First-principles data

| Compound | Symmetry | System | Theory | Work function φ [eV] |
|---|---|---|---|---|
| MgPd2As | Pnma | (001) surface, 14.0 Å film | HSEsol | 4.64 |
| tetragonal CaCoNiSi$_2$(100) | I$\bar{4}$m2 | slab thickness = 3.9 Å | rMS-RPBEl | 3.74 |
| AuPd$_6$Zn$_2$ | - | thin (010)-oriented layer, ~11 Å slab cut parallel to {001} of the tetragonal parent structure, with Cu occupying the outermost Pd sites | r²SCAN | 4.35 |
| BaIn$_3$Sr$_2$ | - | thin (101)-oriented layer, ~8 Å slab cut parallel to {310} of the cubic parent structure, with Ga occupying the outermost In sites | r²SCAN | 2.90 |
| In$_6$Mg$_5$Sr | - | thin (010)-oriented layer, ~7 Å slab cut parallel to {110} of the tetragonal parent structure, with Ga occupying the outermost In sites | HSE06 | 3.77 |
| tetragonal Ba$_2$Zn(101) | I4/mcm | slab thickness = 5.5 Å | r²SCAN | 2.25 |
| trigonal Ga$_2$Mn$_2$Sn(10$\bar{1}$0) | P$\bar{3}$m1 | slab thickness = 11.3 Å | LDA | 4.23 |
| Ni2AuCu8 | C2/m | (001) surface, 16.5 Å film | vdW-DF3-opt1 | 4.72 |